Calculated properties

When tetragonal SnBe6Te8 [No. 111] (temperature: 300) is calculated with r2SCAN+rVV10, the maximum directional lattice thermal conductivity at 300 K from the Boltzmann transport equation with r2SCAN is 11.33 W/m-K, the lattice contribution to the thermal conductivity at 300 K (directional average, single isotope per element, r2SCAN + BTE) is 10.80 W/m-K, the four-phonon contribution to the total scattering rate of heat-carrying phonons at 300 K (BTE, r2SCAN) is 7.0 %, the phonon MFP at 50% of cumulative κ_L at 300 K from the Boltzmann transport equation with r2SCAN is 73.7 nm, the lattice thermal conductivity along the a axis at 300 K from the Boltzmann transport equation with r2SCAN is 11.33 W/m-K and the BTE-calculated b-direction phonon thermal conductivity κ_ph at 300 K in r2SCAN is 11.33 W/m-K.

When monoclinic Al2Si2O7 [No. 14] (temperature: 300) is calculated with r2SCAN, the maximum directional lattice thermal conductivity at 300 K from the Boltzmann transport equation with r2SCAN is 21.31 W/m-K, the lattice contribution to the thermal conductivity at 300 K (directional average, single isotope per element, r2SCAN + BTE) is 19.02 W/m-K, the four-phonon contribution to the total scattering rate of heat-carrying phonons at 300 K (BTE, r2SCAN) is 7.1 %, the phonon MFP at 50% of cumulative κ_L at 300 K from the Boltzmann transport equation with r2SCAN is 110.5 nm, the lattice thermal conductivity along the a axis at 300 K from the Boltzmann transport equation with r2SCAN is 19.36 W/m-K and the BTE-calculated b-direction phonon thermal conductivity κ_ph at 300 K in r2SCAN is 18.83 W/m-K.

When Y3Sc2Al3O12 [Ia-3d] (temperature: 300) is calculated with r2SCAN, the maximum directional lattice thermal conductivity at 300 K from the Boltzmann transport equation with r2SCAN is 5.99 W/m-K, the four-phonon contribution to the total scattering rate of heat-carrying phonons at 300 K (BTE, r2SCAN) is 3.7 %, the phonon MFP at 50% of cumulative κ_L at 300 K from the Boltzmann transport equation with r2SCAN is 85.5 nm, the lattice thermal conductivity along the a axis at 300 K from the Boltzmann transport equation with r2SCAN is 5.99 W/m-K, the BTE-calculated b-direction phonon thermal conductivity κ_ph at 300 K in r2SCAN is 5.99 W/m-K and the c-axis phonon thermal conductivity κ_ph at T = 300 K (Boltzmann transport equation, r²SCAN meta-GGA) is 5.99 W/m-K. Experimentally, it has a thermal conductivity of 8.5 W/(m K) (garnet, 298 K, undoped).

We ran r2SCAN on monoclinic GaPON2 [No. 9] (temperature: 300, grain: 20) and found that its maximum directional lattice thermal conductivity at 300 K from the Boltzmann transport equation with r2SCAN is 30.13 W/m-K, its lattice contribution to the thermal conductivity at 300 K (directional average, single isotope per element, r2SCAN + BTE) is 25.39 W/m-K, its four-phonon contribution to the total scattering rate of heat-carrying phonons at 300 K (BTE, r2SCAN) is 9.1 %, its phonon MFP at 50% of cumulative κ_L at 300 K from the Boltzmann transport equation with r2SCAN is 207.0 nm, its lattice thermal conductivity along the a axis at 300 K from the Boltzmann transport equation with r2SCAN is 20.37 W/m-K and its BTE-calculated b-direction phonon thermal conductivity κ_ph at 300 K in r2SCAN is 25.14 W/m-K.

When triclinic AlGaIn2SiTe4 [No. 1] is calculated with r2SCAN+rVV10, the maximum directional lattice thermal conductivity at 300 K from the Boltzmann transport equation with r2SCAN is 4.32 W/m-K.

We ran r2SCAN on rhombohedral NiK2F6 [No. 166] (temperature: 300) and found that its maximum directional lattice thermal conductivity at 300 K from the Boltzmann transport equation with r2SCAN is 1.03 W/m-K, its lattice contribution to the thermal conductivity at 300 K (directional average, single isotope per element, r2SCAN + BTE) is 0.91 W/m-K, its four-phonon contribution to the total scattering rate of heat-carrying phonons at 300 K (BTE, r2SCAN) is 22.0 %, its phonon MFP at 50% of cumulative κ_L at 300 K from the Boltzmann transport equation with r2SCAN is 6.2 nm, its lattice thermal conductivity along the a axis at 300 K from the Boltzmann transport equation with r2SCAN is 1.03 W/m-K and its BTE-calculated b-direction phonon thermal conductivity κ_ph at 300 K in r2SCAN is 1.03 W/m-K.

When rhombohedral AlCdSbTe [No. 160] is calculated with r2SCAN+rVV10, the maximum directional lattice thermal conductivity at 300 K from the Boltzmann transport equation with r2SCAN is 9.03 W/m-K.

We ran r2SCAN on trigonal AlZnRb2As2Br [No. 156] and found that its maximum directional lattice thermal conductivity at 300 K from the Boltzmann transport equation with r2SCAN is 2.18 W/m-K.